DFT results

Calculations on LuIn3 intermetallic (space group Pm-3m, no. 221) with rev-vdW-DF2 yield a νH of 0.312, a vL (polycrystal) of 3.155 km/s, a speed of sound (shear waves, polycrystal) of 1.648 km/s and an elastic Debye temperature θD of 190.3 K. In the lab, LuIn3 (Pm-3m) shows a Debye temperature of 151 K (AuCu3 type, single crystal, Bloch-Grüneisen fit to resistivity).
Calculations on indium hafnium oxide (In2Hf2O7) (space group C2/m, no. 12) with r²SCAN (remark: doubtful: it includes the strain energy of another functional's geometry) yield a ΔHf of -2.7 eV per atom.
Calculations on a sheet of GeBi2Te4 (+2% biaxial strain in its plane) with PBEsol yield a softest optical mode frequency at q = 0 (negative if unstable) of 28.34 cm^-1.
Calculations on ordered LiAgSe0.5Te0.5 (space group P4mm, no. 99) with PET-MAD-S 1.6 (machine-learned potential) yield a softest optical mode frequency at q = 0 (negative if unstable) of -54.01 cm^-1.
With rSCAN, we obtain for calcium tungsten oxide (CaWO3) (space group Pm-3m, no. 221) an average DOS within approximately ±0.2 eV of the Fermi level of 0.324 states/eV per atom.
With RPBE, we obtain for calcium palladium arsenide (CaPd2As2) (space group I4/mmm, no. 139) an average volume per atom of 20 Å^3/atom.
Calculations on IrPt2TiSi4 (space group Pm) with MACE-MPA-0 (machine-learned potential) yield an average volume per atom of 15 Å^3/atom.
Calculations on ordered In0.5Ga0.5AlSe3 (space group R3, no. 146) (-1.2% biaxial strain in the (0001) plane) with PBE yield a perpendicular strain ε⊥ along the (0001) normal of 0.850 %.